First-principles data

M-phase (P21/c) Hf0.5Zr0.5O2 (011) film with 8 layers of metal ions and vacuum on both sides, hafnium and zirconium occupying alternate planes, 4 H2O added to each face of the 38 Å² cell
functional: r2SCAN+rVV10
remark: the same calculation in HSE06 missed its lab check; some molecules are loosely bound and turn easily; sensitive to the arrangement of H; the k-mesh can miss a band edge
ionisation potential from the bulk valence band maximum at the higher-vacuum-level face: 5.31 eV
IE from the bulk valence band edge (lower-E_vac face): 5.26 eV

freestanding (112)-oriented tetragonal ZrO2 (P42/nmc) thin film with a thickness of 8 cation layers, 3.6 × 3.6 × 5.2 Å cell setting, surface peroxide formed by adding 1 O per face per 37 Å² cell
functional: one-shot HSE06 on r2SCAN+rVV10 orbitals and geometries
remark: this method missed its lab check; the k-mesh can miss a band edge
mean bulk-based ionization potential (IP) of the top and bottom surfaces: 8.18 eV

free-standing (011) slab of polar orthorhombic (Pca21) HfO2 with 8 cation layers, [001] polar axis, nitrogen replacing surface oxygen, 1 × (2 N for 3 O) per face per 37 Å²
functional: r2SCAN+rVV10
remark: not checked against measurements; the k-mesh can miss a band edge
surface ionization energy at the positive end of the polarization: 4.40 eV
ionization energy of the negative polar surface: 5.56 eV
χ (P⁺ surface): 1.99 eV
depth of the conduction band minimum below the vacuum level of the negative polar face: 3.15 eV
computed VBM–CBM gap (counting any surface states): 2.4 eV